Calculated properties

- SbScSe (110) surface in P4/nmm, film thickness 8.0 Å: r2SCAN work function φ 3.93 eV
- B<sub>2</sub>Ni<sub>3</sub>Pd in Fmm2: PBEsol θ<sub>D</sub> from elastic constants 483.1 K